Crystal	Space group	Case	Functional	Spin density integrated over the atom's Voronoi cell [electrons]	Spin-up minus spin-down s occupation in the atom's PAW sphere [electrons]	PAW-sphere p spin population of the atom [electrons]	d-orbital spin population in the atom's PAW sphere [electrons]
monoclinic HfO2	P21/c	Pd on Hf's site, charge +2, spin 1, about C1 symmetry, nucleus: Hf with 7 O at 2.02 to 2.29 Å, 2.29 Å from the atom with the most spin	DFT-HSE06	-0.020	-0.001	-0.001	-0.019